Relaxed structures from a DFT study of interstitial N at the threading mixed (a+c) dislocation in AlN (P63mc)

They can include metastable forms and reference structures, such as a clean host or a free molecule. Learned potentials proposed many of the starting structures, and made any amorphous part.

The defect in the dipole's cell (Al336N337, charge +3), relaxed in r2SCAN:
673
Lattice="18.421 -18.8895 1.8583 18.7425 18.8895 -2.6399 0 0 9.9566" pbc="T T T"
N 21.316 8.982 -1.511
N 22.893 11.657 -1.532
N 16.7 11.754 -1.467
N 19.83 11.699 -1.413
Al 27.462 7.299 -1.326
N 21.573 14.376 -1.27
Al 13.482 9.927 -1.182
Al 25.927 9.88 -1.24
N 18.508 14.422 -1.231
N 15.361 14.534 -1.239
Al 26.063 4.587 -0.953
Al 15.111 7.195 -1.013
Al 24.433 7.216 -1.038
Al 22.874 9.875 -0.98
Al 24.459 12.532 -1.007
N 20.411 17.104 -0.959
Al 18.263 7.21 -0.883
Al 21.371 7.202 -0.892
Al 16.653 9.91 -0.946
Al 19.789 9.892 -0.881
Al 15.127 12.628 -0.916
N 17.341 17.186 -0.926
Al 16.84 4.512 -0.803
Al 19.965 4.518 -0.761
Al 23.041 4.521 -0.809
Al 18.309 12.597 -0.779
Al 21.412 12.57 -0.81
Al 27.913 2.034 -0.723
Al 34.529 1.048 -0.638
Al 31.411 1.224 -0.637
Al 18.684 1.82 -0.581
Al 21.771 1.819 -0.592
Al 24.852 1.847 -0.641
Al 20.115 15.29 -0.555
Al 29.572 -0.515 -0.473
Al 17.078 15.366 -0.544
Al 23.574 -0.881 -0.383
Al 26.642 -0.818 -0.381
N 31.754 4.622 -0.432
Al 33.366 3.725 -0.18
Al 18.961 18.032 -0.245
Al 9.445 0.456 -0.078
Al 28.557 -3.503 0.014
N 7.089 4.407 -0.029
Al 6.558 0.782 0.052
Al 3.506 0.875 0.065
Al 13.176 -3.671 0.228
N 8.827 7.08 0.276
Al 30.286 -6.166 0.41
Al 5.427 3.538 0.379
N 29.009 4.659 0.431
N 10.39 9.879 0.411
N 10.371 4.261 0.46
N 8.717 -4.652 0.636
Al 8.619 3.426 0.588
N 11.965 7.104 0.628
N 27.454 7.258 0.552
N 25.9 9.885 0.645
Al 11.761 -6.348 0.713
Al 7.185 6.193 0.681
N 13.514 9.945 0.737
N 7.167 -7.264 0.806
Al 30.563 3.834 0.782
N 24.428 7.208 0.849
N 26.091 4.556 0.934
N 15.129 7.19 0.9
N 22.854 9.888 0.912
N 24.408 12.565 0.881
Al 10.245 -8.983 1.001
Al 10.271 -3.848 0.998
N 13.685 4.406 0.95
Al 10.359 6.106 1.019
Al 29.038 6.433 0.962
N 18.277 7.205 1.021
N 21.377 7.199 1.004
N 16.666 9.916 0.961
N 19.781 9.904 1.019
N 15.165 12.662 0.979
N 32.744 -1.49 1.126
N 16.865 4.494 1.105
N 19.99 4.504 1.14
N 23.067 4.506 1.085
Al 27.474 9.031 1.087
N 18.283 12.627 1.128
N 21.372 12.599 1.087
Al 8.739 -6.393 1.213
N 5.825 -4.572 1.173
N 31.417 1.404 1.249
N 27.955 1.981 1.178
Al 11.931 8.948 1.162
N 34.518 1.097 1.267
N 12.507 1.607 1.318
N 15.614 1.762 1.305
N 18.712 1.802 1.322
N 21.805 1.802 1.309
N 24.888 1.823 1.257
Al 13.514 11.763 1.32
N 20.045 15.328 1.344
N 16.996 15.385 1.346
N 29.574 -0.551 1.387
Al 13.559 6.246 1.401
Al 25.988 6.359 1.379
Al 15.074 9.008 1.446
Al 24.41 8.99 1.402
Al 32.587 -3.268 1.484
N 7.796 -1.962 1.498
N 20.528 -0.905 1.526
N 23.611 -0.9 1.517
N 26.68 -0.847 1.515
Al 12.168 3.432 1.53
Al 27.661 3.773 1.509
N 4.735 -1.832 1.609
N 11.316 -1.337 1.623
N 14.353 -0.994 1.625
N 17.442 -0.915 1.56
Al 16.719 6.308 1.593
Al 19.847 6.308 1.645
Al 22.935 6.307 1.578
Al 18.228 9.001 1.588
Al 21.336 8.988 1.572
Al 16.707 11.691 1.609
Al 22.913 11.653 1.557
N 22.314 -14.388 1.7
N 19.194 -14.33 1.714
Al 7.387 -3.741 1.733
N 19.237 -3.61 1.741
N 22.331 -3.616 1.717
Al 34.395 -0.696 1.706
Al 15.329 3.579 1.709
Al 24.625 3.632 1.689
N 33.359 3.831 1.7
Al 19.836 11.68 1.666
N 18.892 18.067 1.651
N 25.45 -3.594 1.774
Al 31.331 -0.461 1.814
N 9.417 0.487 1.785
Al 18.459 3.612 1.776
Al 21.558 3.61 1.769
Al 15.47 14.376 1.757
Al 21.567 14.354 1.819
N 16.124 -14.261 1.864
N 20.922 -11.685 1.855
N 24.069 -11.745 1.91
N 19.421 -8.988 1.941
N 22.538 -9.024 1.911
N 17.836 -6.303 1.948
N 20.929 -6.315 1.856
N 24.049 -6.326 1.885
N 16.171 -3.629 1.854
N 28.636 -3.508 1.95
N 6.564 0.822 1.941
Al 26.472 0.987 1.901
Al 18.509 14.385 1.866
Al 18.858 -17.958 1.954
N 17.822 -11.638 1.954
N 25.68 -9.045 2.022
N 27.188 -6.284 2.035
Al 4.41 -3.639 1.99
Al 14.132 0.834 2.001
N 3.516 0.902 1.963
Al 17.201 0.899 1.984
Al 20.285 0.907 1.974
Al 23.374 0.916 1.951
Al 29.553 1.354 1.952
Al 33.055 2.052 2.021
N 16.334 -8.975 2.122
N 13.149 -3.755 2.095
Al 20.4 17.079 2.122
Al 20.728 -15.286 2.206
N 14.75 -11.611 2.241
N 14.774 -6.333 2.179
Al 19.014 -1.799 2.199
Al 22.092 -1.801 2.175
Al 25.179 -1.77 2.187
Al 28.283 -1.648 2.192
Al 11.177 0.522 2.168
Al 17.358 17.139 2.177
Al 17.657 -15.23 2.284
Al 15.946 -1.819 2.273
Al 9.486 -1.478 2.332
Al 6.354 -1.011 2.281
Al 3.27 -0.916 2.345
N 5.446 3.574 2.286
Al 19.367 -12.569 2.435
Al 22.464 -12.618 2.408
N 30.362 -6.164 2.359
Al 17.732 -4.5 2.441
Al 20.797 -4.507 2.36
Al 23.898 -4.509 2.374
Al 12.9 -1.965 2.388
Al 20.972 -9.901 2.493
Al 24.087 -9.944 2.53
N 13.264 -8.96 2.452
Al 19.394 -7.195 2.508
Al 22.486 -7.219 2.47
Al 27.033 -4.455 2.487
N 8.637 3.438 2.481
Al 16.314 -12.517 2.626
Al 17.894 -9.867 2.605
Al 25.612 -7.223 2.558
N 11.711 -6.335 2.591
Al 14.715 -4.541 2.647
Al 8.199 1.595 2.645
N 30.486 3.671 2.565
N 7.212 6.215 2.589
N 11.731 -11.577 2.712
Al 27.224 -9.98 2.714
Al 16.339 -7.191 2.684
Al 5.121 1.747 2.655
Al 2.048 1.816 2.664
Al 28.747 -7.182 2.778
N 10.14 -3.654 2.772
Al 32.013 4.643 2.803
Al 14.834 -9.84 2.876
N 10.204 -8.987 2.882
Al 30.126 -4.4 2.883
N 10.416 6.114 2.941
N 28.999 6.342 2.86
Al 13.283 -12.489 3.018
Al 13.295 -7.189 3.011
Al 7.096 4.368 3.035
N 27.436 8.975 2.968
N 8.684 -6.355 3.092
Al 11.7 -4.542 3.102
N 11.968 8.946 3.078
N 13.533 11.778 3.233
Al 11.794 -9.822 3.29
N 32.366 -3.353 3.296
N 13.588 6.237 3.311
N 25.958 6.311 3.261
Al 8.796 7.06 3.337
N 24.379 8.964 3.291
N 12.146 3.447 3.42
N 15.093 9.015 3.357
N 22.892 11.657 3.447
Al 10.261 -7.23 3.462
N 27.669 3.732 3.456
Al 10.414 4.281 3.545
Al 29.252 4.632 3.515
N 16.719 6.3 3.499
N 19.83 6.294 3.545
N 22.91 6.28 3.472
N 18.224 9.009 3.491
N 21.319 8.982 3.468
Al 10.352 9.855 3.471
N 16.702 11.731 3.52
N 7.281 -3.658 3.598
N 34.332 -0.686 3.571
N 15.31 3.562 3.615
N 24.609 3.595 3.582
Al 27.508 7.242 3.63
N 19.827 11.701 3.565
N 15.291 14.438 3.634
N 31.343 -0.515 3.662
N 18.434 3.59 3.68
N 21.531 3.581 3.669
Al 11.944 7.101 3.689
Al 25.94 9.863 3.735
N 21.556 14.379 3.712
Al 8.837 -4.615 3.755
N 26.448 0.956 3.804
N 29.525 1.266 3.826
Al 13.488 9.914 3.799
N 18.456 14.426 3.765
N 18.86 -17.931 3.857
Al 7.219 -7.247 3.906
N 4.331 -3.593 3.882
N 14.106 0.801 3.895
N 17.171 0.868 3.883
N 20.252 0.877 3.876
N 23.344 0.883 3.853
N 33.043 2.077 3.899
Al 24.447 7.213 3.941
Al 32.763 -1.509 4.039
N 11.156 0.553 4.042
Al 13.659 4.444 4.011
Al 26.104 4.594 4.016
Al 15.113 7.191 3.966
Al 16.656 9.899 4.036
Al 22.878 9.874 3.998
Al 24.462 12.526 3.971
N 20.387 17.105 4.021
N 20.739 -15.261 4.108
N 18.978 -1.831 4.098
N 22.066 -1.831 4.076
N 25.167 -1.802 4.088
N 28.273 -1.709 4.093
Al 18.267 7.206 4.096
Al 21.376 7.201 4.086
Al 19.79 9.892 4.096
Al 15.132 12.618 4.063
N 17.289 17.157 4.071
N 17.661 -15.2 4.177
N 15.907 -1.858 4.169
N 9.428 -1.377 4.233
N 6.289 -0.957 4.183
N 3.201 -0.871 4.244
Al 16.842 4.511 4.175
Al 19.971 4.517 4.217
Al 23.059 4.52 4.165
Al 18.301 12.594 4.201
Al 21.409 12.571 4.17
N 22.473 -12.596 4.31
N 19.362 -12.55 4.331
Al 5.841 -4.593 4.273
N 17.69 -4.528 4.334
N 20.771 -4.528 4.259
N 23.89 -4.528 4.278
N 12.88 -2.02 4.266
Al 31.409 1.25 4.276
Al 24.853 1.849 4.337
Al 27.908 2 4.279
N 20.964 -9.893 4.391
N 24.097 -9.936 4.436
N 19.368 -7.204 4.403
N 22.479 -7.224 4.373
N 27.055 -4.475 4.397
Al 34.527 1.043 4.362
Al 12.507 1.673 4.389
Al 15.595 1.791 4.38
Al 18.685 1.82 4.398
Al 21.772 1.819 4.387
Al 16.932 15.329 4.415
Al 20.08 15.291 4.422
N 16.296 -12.492 4.508
N 17.869 -9.862 4.495
N 25.626 -7.229 4.47
N 14.652 -4.58 4.53
Al 29.624 -0.543 4.482
N 8.145 1.66 4.535
Al 17.405 -16.996 4.584
N 27.252 -9.981 4.629
N 16.294 -7.206 4.571
Al 7.745 -2.037 4.599
Al 17.421 -0.891 4.637
Al 20.499 -0.887 4.604
Al 23.577 -0.88 4.594
Al 26.652 -0.811 4.585
N 5.072 1.792 4.553
N 1.991 1.853 4.562
N 28.785 -7.184 4.694
Al 4.711 -1.863 4.69
Al 11.292 -1.21 4.72
Al 14.339 -0.95 4.702
N 31.894 4.71 4.656
Al 18.918 18.021 4.731
Al 19.25 -14.352 4.8
Al 22.344 -14.414 4.775
N 14.793 -9.845 4.758
N 30.265 -4.352 4.786
Al 19.219 -3.592 4.82
Al 22.299 -3.601 4.791
Al 25.404 -3.578 4.835
Al 16.211 -14.282 4.937
N 13.251 -12.494 4.896
Al 20.942 -11.693 4.934
N 13.233 -7.223 4.895
Al 20.917 -6.303 4.934
Al 16.168 -3.6 4.94
Al 9.445 0.456 4.901
Al 33.452 3.746 4.864
N 7.089 4.405 4.95
Al 24.065 -11.758 4.979
Al 17.871 -11.641 5.043
Al 19.435 -8.981 5.023
Al 22.531 -9.023 4.986
Al 17.841 -6.286 5.032
Al 24.021 -6.32 4.958
N 11.613 -4.625 4.97
Al 28.533 -3.48 5.008
Al 6.559 0.782 5.031
Al 3.507 0.875 5.045
Al 25.653 -9.053 5.09
Al 27.146 -6.288 5.106
N 11.742 -9.864 5.169
Al 16.368 -8.96 5.209
Al 13.175 -3.674 5.207
Al 14.828 -11.603 5.319
N 10.201 -7.273 5.341
Al 14.796 -6.306 5.274
Al 32.026 -3.623 5.259
N 8.825 7.073 5.253
Al 30.293 -6.254 5.418
Al 5.428 3.537 5.358
N 10.372 4.259 5.438
N 10.379 9.859 5.383
N 27.474 7.223 5.507
Al 13.314 -8.959 5.55
N 8.716 -4.661 5.614
Al 8.619 3.425 5.566
Al 30.826 3.509 5.587
N 11.965 7.101 5.606
N 25.903 9.876 5.617
Al 11.762 -6.356 5.692
Al 7.184 6.19 5.66
N 13.514 9.942 5.717
Al 11.814 -11.589 5.796
N 7.172 -7.276 5.786
N 29.207 4.536 5.789
N 24.444 7.2 5.83
N 32.62 -1.734 5.883
N 13.685 4.405 5.928
N 26.117 4.541 5.895
N 15.129 7.19 5.88
N 16.661 9.922 5.944
N 22.857 9.884 5.89
N 24.409 12.56 5.857
Al 10.257 -9 5.983
Al 10.27 -3.857 5.975
Al 10.358 6.104 5.998
Al 29.061 6.459 5.989
N 18.278 7.207 6
N 21.381 7.198 5.982
N 19.782 9.904 5.996
N 15.14 12.692 5.984
N 31.274 1.767 6.087
N 16.866 4.494 6.083
N 19.993 4.505 6.118
N 23.076 4.504 6.059
Al 11.927 8.944 6.14
Al 27.475 9.014 6.052
N 18.28 12.623 6.105
N 21.371 12.597 6.067
Al 8.742 -6.403 6.192
N 5.819 -4.575 6.153
N 24.895 1.819 6.241
N 27.968 1.884 6.164
N 34.437 1.038 6.257
N 12.506 1.607 6.296
N 15.614 1.762 6.283
N 18.713 1.803 6.3
N 21.806 1.803 6.287
Al 13.489 11.765 6.308
N 20.034 15.329 6.319
N 16.943 15.372 6.331
N 29.634 -0.653 6.374
Al 13.559 6.245 6.38
Al 26.005 6.341 6.359
Al 15.072 9.01 6.427
Al 24.415 8.985 6.38
N 17.348 -16.965 6.482
N 7.793 -1.965 6.477
N 17.441 -0.914 6.537
N 20.526 -0.903 6.504
N 23.606 -0.899 6.494
N 26.666 -0.858 6.484
Al 12.168 3.432 6.508
Al 27.615 3.653 6.51
Al 21.337 8.987 6.549
Al 22.914 11.651 6.535
N 4.726 -1.833 6.589
N 11.317 -1.335 6.602
N 14.353 -0.994 6.603
Al 34.231 -0.813 6.623
Al 16.72 6.309 6.572
Al 19.848 6.309 6.623
Al 22.941 6.305 6.553
Al 18.226 9.005 6.566
Al 16.697 11.703 6.583
Al 19.834 11.68 6.644
N 18.888 18.067 6.625
N 22.317 -14.388 6.679
N 19.207 -14.326 6.695
Al 7.385 -3.744 6.71
N 19.236 -3.608 6.718
N 22.324 -3.615 6.693
N 25.427 -3.602 6.741
Al 15.329 3.579 6.687
Al 21.562 3.612 6.746
Al 24.631 3.631 6.668
N 16.156 -14.246 6.83
N 20.924 -11.684 6.833
N 20.928 -6.314 6.834
N 16.17 -3.628 6.832
N 9.415 0.486 6.763
Al 18.46 3.613 6.754
N 33.312 3.821 6.753
Al 15.415 14.396 6.8
Al 18.492 14.387 6.821
Al 21.561 14.355 6.792
Al 18.861 -17.961 6.939
N 24.069 -11.747 6.888
N 17.83 -11.631 6.934
N 19.423 -8.985 6.919
N 22.537 -9.024 6.889
N 17.837 -6.3 6.926
N 24.044 -6.329 6.863
N 28.539 -3.525 6.893
N 6.559 0.821 6.92
N 3.506 0.901 6.942
Al 23.372 0.916 6.93
Al 26.464 0.962 6.897
Al 29.597 1.195 6.869
N 25.676 -9.051 7
N 27.177 -6.296 7.018
Al 4.401 -3.641 6.969
Al 31.2 -1.287 7.021
Al 14.132 0.834 6.978
Al 17.201 0.9 6.962
Al 20.285 0.908 6.953
Al 32.991 2.018 6.99
N 16.338 -8.966 7.097
N 13.147 -3.755 7.073
Al 11.176 0.522 7.146
N 30.152 4.162 7.134
Al 17.346 17.147 7.121
Al 20.396 17.08 7.095
Al 20.733 -15.287 7.187
N 14.759 -11.585 7.204
N 14.773 -6.332 7.157
Al 19.012 -1.798 7.177
Al 22.088 -1.801 7.153
Al 25.164 -1.779 7.163
Al 28.228 -1.679 7.174
Al 17.674 -15.227 7.261
N 30.321 -6.254 7.309
Al 20.793 -4.506 7.339
Al 15.946 -1.818 7.251
Al 9.486 -1.482 7.31
Al 6.35 -1.013 7.259
Al 3.255 -0.918 7.323
N 5.441 3.572 7.264
Al 19.371 -12.566 7.416
Al 22.465 -12.619 7.387
N 13.263 -8.958 7.432
Al 22.483 -7.221 7.449
Al 17.732 -4.497 7.419
Al 23.884 -4.513 7.353
Al 12.9 -1.963 7.365
Al 20.972 -9.901 7.471
Al 24.085 -9.947 7.509
Al 19.394 -7.193 7.486
Al 25.603 -7.232 7.54
Al 26.985 -4.466 7.476
N 8.634 3.437 7.459
Al 16.317 -12.503 7.598
Al 17.896 -9.862 7.583
N 11.708 -6.334 7.569
Al 14.714 -4.539 7.625
N 31.487 -3.17 7.596
Al 8.197 1.594 7.623
Al 5.115 1.745 7.633
Al 2.032 1.81 7.642
N 7.21 6.214 7.568
N 11.721 -11.584 7.674
Al 27.218 -9.991 7.694
Al 16.34 -7.186 7.661
N 10.138 -3.653 7.747
Al 31.897 4.767 7.668
Al 28.729 -7.217 7.779
Al 30.003 -4.48 7.766
Al 14.842 -9.826 7.852
N 10.202 -8.989 7.86
N 10.415 6.114 7.92
N 28.94 6.463 7.851
N 27.412 9.009 7.936
Al 13.302 -12.442 8.01
Al 13.293 -7.185 7.99
Al 7.094 4.367 8.014
N 8.683 -6.356 8.069
Al 11.699 -4.54 8.08
N 11.967 8.946 8.056
N 25.946 6.312 8.248
N 13.524 11.798 8.224
Al 11.792 -9.822 8.264
N 27.542 3.677 8.347
N 13.588 6.238 8.29
Al 8.795 7.06 8.317
N 15.09 9.023 8.338
N 24.374 8.968 8.27
Al 10.259 -7.231 8.442
N 32.498 -3.187 8.355
N 12.145 3.447 8.398
N 22.901 6.279 8.448
N 34.303 -0.694 8.53
Al 10.415 4.282 8.523
Al 29.008 4.753 8.539
N 16.716 6.303 8.477
N 19.825 6.295 8.523
N 18.221 9.015 8.468
Al 10.353 9.858 8.453
N 7.28 -3.659 8.575
N 15.309 3.562 8.593
N 21.52 3.581 8.646
N 24.575 3.592 8.562
Al 8.836 -4.615 8.733
N 31.337 -0.575 8.727
N 18.43 3.591 8.658
Al 11.944 7.104 8.667
N 18.835 -17.939 8.837
N 23.343 0.88 8.831
N 26.46 0.944 8.799
N 29.58 1.335 8.769
Al 7.22 -7.253 8.882
N 4.329 -3.595 8.859
N 14.106 0.801 8.873
N 17.17 0.868 8.861
N 20.251 0.876 8.854
N 33.001 2.033 8.868
N 11.156 0.554 9.021
Al 13.659 4.445 8.989
N 20.726 -15.265 9.088
N 15.907 -1.857 9.147
N 18.977 -1.83 9.076
N 22.063 -1.831 9.054
N 25.158 -1.805 9.066
N 28.255 -1.699 9.062
N 17.623 -15.211 9.155
Al 5.84 -4.595 9.25
N 20.768 -4.529 9.238
N 12.881 -2.018 9.243
Al 32.812 -1.45 9.242
N 9.429 -1.378 9.211
N 6.289 -0.958 9.16
N 3.2 -0.872 9.221
N 19.355 -12.556 9.31
N 22.47 -12.598 9.289
N 17.691 -4.526 9.312
N 23.881 -4.528 9.259
N 20.963 -9.896 9.37
N 24.096 -9.938 9.415
N 19.368 -7.205 9.382
N 22.477 -7.226 9.352
N 25.623 -7.231 9.45
N 27.02 -4.466 9.388
Al 12.507 1.674 9.367
Al 15.594 1.792 9.358
N 16.281 -12.493 9.486
N 17.868 -9.862 9.474
N 16.296 -7.2 9.549
N 14.653 -4.576 9.507
N 8.144 1.66 9.513
N 5.071 1.792 9.53
N 1.989 1.852 9.538
Al 17.363 -17.021 9.554
N 27.25 -9.986 9.609
N 30.112 -4.431 9.622
Al 7.745 -2.038 9.577
Al 17.421 -0.89 9.616
Al 20.498 -0.887 9.582
N 14.8 -9.825 9.738
N 28.777 -7.205 9.691
Al 4.71 -1.864 9.666
Al 11.292 -1.209 9.697
Al 14.34 -0.949 9.68
Al 19.231 -14.36 9.777
Al 22.337 -14.416 9.754
Al 19.219 -3.591 9.799
Al 22.296 -3.601 9.77
Al 25.394 -3.577 9.823
Al 16.187 -14.278 9.944
N 13.245 -12.383 9.885
Al 20.938 -11.697 9.912
N 13.233 -7.211 9.872
Al 20.917 -6.304 9.913
Al 24.02 -6.32 9.936
N 11.612 -4.618 9.947
Al 16.168 -3.598 9.918
Al 24.064 -11.76 9.958
Al 17.866 -11.643 10.02
Al 19.434 -8.982 10.002
Al 22.53 -9.024 9.964
Al 17.843 -6.283 10.011
N 11.732 -9.831 10.143
Al 25.654 -9.054 10.069
Al 27.148 -6.284 10.079
Al 16.374 -8.951 10.19
Al 14.839 -11.573 10.315
N 10.197 -7.258 10.32
Al 14.798 -6.301 10.252
Al 13.314 -8.945 10.526
Al 11.786 -11.537 10.801
N 17.343 -16.966 11.446
